{"formula": "Ni/Si-terminated NiSi(010) with one Ni atom 0.1 Å below the surface replaced by Mo", "case": "axes chosen so that b < a < c", "xc": "BEEF-vdW on rescaled rev-vdW-DF2 geometries", "remark": "the same calculation in rev-vdW-DF2 missed its lab check on pure metals", "formation energy of substitutional Mo on the Ni site, referenced to solid Mo and ferromagnetic solid Ni [eV]": 1.29, "E_seg (vs. equivalent site 5.0 Å deep, negative when this site is preferred) [eV]": -0.28}
{"formula": "Al-terminated Al3Ta(110) slab with Sn substituted at one Al site 4.0 Å below the surface", "xc": "rev-vdW-DF2", "remark": "this method missed its lab check on pure metals", "substitution energy referenced to solid α-Sn and solid Al [eV]": 1.34}
{"formula": "single I dopant replacing a host atom 2.2 Å under the Ir(111) surface", "xc": "RPBE on rescaled rev-vdW-DF2 geometries", "remark": "the same calculation in rev-vdW-DF2 missed its lab check on pure metals", "substitution energy of I for Ir (I referenced to gas-phase HI minus ½ H2, Ir to solid Ir) [eV]": 4.42, "E_seg (vs. equivalent site 4.4 Å deep, negative when this site is preferred) [eV]": -0.50}
{"formula": "N in place of one Si atom 0.6 Å below the Si-terminated C54-TiSi2(111) surface", "case": "axes a < b < c, N relaxes off the site", "xc": "BEEF-vdW on rescaled rev-vdW-DF2 geometries", "remark": "the same calculation in rev-vdW-DF2 missed its lab check on pure metals; the clean surface is partly reconstructed; metastable, as a structure with a displaced host atom lies lower", "E_form(N_Si) with respect to NH3(g) − 3/2 H2(g) and solid Si [eV]": 0.78}
{"formula": "substitutional Ge at a lattice site 3.9 Å below the stepped Ru(10-15) surface", "xc": "RPBE on rescaled rev-vdW-DF2 geometries", "remark": "the same calculation in rev-vdW-DF2 missed its lab check on pure metals", "Ge-for-Ru substitution energy vs. solid germanium and ruthenium [eV]": 0.21}
{"formula": "Si-for-Ta substitution in amorphous Ta50C25N25", "case": "averaged over the different sites", "xc": "RPBE on r2SCAN geometries", "remark": "not checked against measurements; a learned potential made the glass", "E_sub (vs. bulk Si and bulk Ta) [eV]": 2.04}
{"formula": "one substitutional oxygen atom on the molybdenum sublattice 1.2 Å below the hexagonal MoSi2(10-11) surface terminated by silicon", "case": "O shifts off the site during geometry optimization", "xc": "BEEF-vdW on rescaled rev-vdW-DF2 geometries", "remark": "the same calculation in rev-vdW-DF2 missed its lab check on pure metals", "E_sub (O from H2O(g) − H2(g), Mo to Mo(s)) [eV]": 0.97, "E_seg (vs. equivalent site 4.6 Å deep, negative when this site is preferred) [eV]": -2.48}
{"formula": "Si-terminated NbSi2(10-12) slab with Ti substituted at one Si site 0.4 Å below the surface", "xc": "r2SCAN+rVV10 on rescaled rev-vdW-DF2 geometries", "remark": "the same calculation in rev-vdW-DF2 missed its lab check on pure metals", "Ti-for-Si substitution energy vs. solid titanium and silicon [eV]": 1.00, "E_seg (vs. equivalent site 4.1 Å deep, negative when this site is preferred) [eV]": 0.04}
{"formula": "P in place of one Ni atom 0.7 Å below the Ni-terminated δ-Ni2Si(100) surface", "case": "axes b < a < c", "xc": "r2SCAN+rVV10 on rescaled rev-vdW-DF2 geometries", "remark": "the same calculation in rev-vdW-DF2 missed its lab check on pure metals; the clean slab may be magnetic", "substitution energy ΔE_sub (P source: PH3 gas minus 3/2 H2, Ni sink: bulk ferromagnetic Ni) [eV]": 0.02}
{"formula": "Si-terminated Mo3Si(110) slab with W substituted at one Si site 3.2 Å below the surface", "xc": "BEEF-vdW on rescaled rev-vdW-DF2 geometries", "remark": "the same calculation in rev-vdW-DF2 missed its lab check on pure metals", "W-for-Si substitution energy vs. solid tungsten and silicon [eV]": 2.11}
{"formula": "one O atom filling a single Al vacancy in the top atomic layer of the Al-terminated (100) facet of RuAl", "case": "O shifts off the site during geometry optimization", "xc": "r2SCAN+rVV10 on rescaled rev-vdW-DF2 geometries", "remark": "the same calculation in rev-vdW-DF2 missed its lab check on pure metals; metastable, as the impurity lies lower away from the site", "E_sub (O from H2O(g) − H2(g), Al to Al(s)) [eV]": 2.47, "E_seg (vs. equivalent site 5.8 Å deep, negative when this site is preferred) [eV]": -2.50}
{"formula": "Si-terminated TaSi2(10-12) slab with C substituted at one Si site 4.2 Å below the surface", "xc": "BEEF-vdW on rescaled rev-vdW-DF2 geometries", "remark": "the same calculation in rev-vdW-DF2 missed its lab check on pure metals", "substitution energy of C for Si (C referenced to gas-phase CH4 minus 2 H2, Si to solid Si) [eV]": 4.31}
{"formula": "N in place of one Al atom 2.1 Å below the Al/Ni-terminated NiAl(110) surface", "case": "N relaxes off the site", "xc": "BEEF-vdW on rescaled rev-vdW-DF2 geometries", "remark": "the same calculation in rev-vdW-DF2 missed its lab check on pure metals; metastable, as the impurity lies lower away from the site", "E_form(N_Al) with respect to NH3(g) − 3/2 H2(g) and solid Al [eV]": 3.96, "E_seg (vs. equivalent site 4.2 Å deep, negative when this site is preferred) [eV]": -0.48}
{"formula": "Al/Co-terminated CoAl(110) with one Al atom 2.1 Å below the surface replaced by Ga", "xc": "BEEF-vdW on rescaled rev-vdW-DF2 geometries", "remark": "the same calculation in rev-vdW-DF2 missed its lab check on pure metals; run without spin, though it may be magnetic", "E_form(Ga_Al) with respect to GaH3(g) − 3/2 H2(g) and solid Al [eV]": -0.70, "E_seg (vs. equivalent site 4.1 Å deep, negative when this site is preferred) [eV]": -0.05}
{"formula": "γ-TiAl(110) slab with one Ni-for-Al substitution 5.5 Å from its Al-terminated surface", "case": "indexing convention: 4 atoms per unit cell", "xc": "rev-vdW-DF2", "remark": "this method missed its lab check on pure metals", "Ni-for-Al replacement energy (reference states: ferromagnetic solid for Ni, elemental solid for Al) [eV]": 0.35}
{"formula": "ferromagnetic Ni(111) slab with one Ti-for-Ni substitution 2.0 Å below the surface", "xc": "BEEF-vdW on rescaled rev-vdW-DF2 geometries", "remark": "the same calculation in rev-vdW-DF2 missed its lab check on pure metals", "formation energy of substitutional Ti on the Ni site, referenced to solid Ti and ferromagnetic solid Ni [eV]": -1.69, "E_seg (vs. equivalent site 4.0 Å deep, negative when this site is preferred) [eV]": -0.24}
{"formula": "single Mg dopant replacing a host atom 1.8 Å under the Rh(100) surface", "xc": "r2SCAN+rVV10 on rescaled rev-vdW-DF2 geometries", "remark": "the same calculation in rev-vdW-DF2 missed its lab check on pure metals", "Mg-for-Rh substitution energy vs. solid magnesium and rhodium [eV]": -0.83, "E_seg (vs. equivalent site 3.7 Å deep, negative when this site is preferred) [eV]": -0.21}
{"formula": "Co/Si-terminated CoSi(100) with one Si atom 3.0 Å below the surface replaced by Hf", "xc": "r2SCAN+rVV10 on rescaled rev-vdW-DF2 geometries", "remark": "the same calculation in rev-vdW-DF2 missed its lab check on pure metals; the slab may have a lower magnetic state; the clean slab may be magnetic", "Hf-for-Si substitution energy vs. solid hafnium and silicon [eV]": 1.09}
{"formula": "Ge in place of one Al atom 4.9 Å below the Al/Sc-terminated Al3Sc(111) surface", "xc": "BEEF-vdW on rescaled rev-vdW-DF2 geometries", "remark": "the same calculation in rev-vdW-DF2 missed its lab check on pure metals", "Ge-for-Al substitution energy vs. solid germanium and aluminum [eV]": 0.12}
{"formula": "single Mo dopant replacing a host atom 2.3 Å under the Pd(111) surface", "xc": "r2SCAN+rVV10 on rescaled rev-vdW-DF2 geometries", "remark": "the same calculation in rev-vdW-DF2 missed its lab check on pure metals", "Mo-for-Pd substitution energy vs. solid molybdenum and palladium [eV]": -1.42, "E_seg (vs. equivalent site 4.5 Å deep, negative when this site is preferred) [eV]": -0.19}
{"formula": "substitutional N on one Al site 2.3 Å below the Al-terminated θ-CuAl2(001) surface", "case": "N shifts off the site during geometry optimization", "xc": "BEEF-vdW on rescaled rev-vdW-DF2 geometries", "remark": "the same calculation in rev-vdW-DF2 missed its lab check on pure metals; metastable, as a structure with a displaced host atom lies lower", "E_form(N_Al) with respect to NH3(g) − 3/2 H2(g) and solid Al [eV]": 1.11}
{"formula": "Sb in place of one Co atom in the top plane of the ferromagnetic Co(0001) surface", "xc": "rev-vdW-DF2", "remark": "this method missed its lab check on pure metals", "substitution energy ΔE_sub (Sb source: SbH3 gas minus 3/2 H2, Co sink: bulk ferromagnetic Co) [eV]": -2.89, "E_seg (vs. equivalent site 4.0 Å deep, negative when this site is preferred) [eV]": -2.25}
{"formula": "Si/Ti-terminated Ti5Si3(0001) with one Ti atom 5.1 Å below the surface replaced by N", "case": "N shifts off the site during geometry optimization", "xc": "RPBE on rescaled rev-vdW-DF2 geometries", "remark": "the same calculation in rev-vdW-DF2 missed its lab check on pure metals", "E_form(N_Ti) with respect to NH3(g) − 3/2 H2(g) and solid Ti [eV]": 1.28}
{"formula": "Si occupying a single Zr vacancy 1.1 Å below the ZrSi2(021) surface with Si termination", "case": "axes c < a < b", "xc": "RPBE on rescaled rev-vdW-DF2 geometries", "remark": "the same calculation in rev-vdW-DF2 missed its lab check on pure metals", "Si-for-Zr substitution energy vs. solid silicon and zirconium [eV]": 3.29}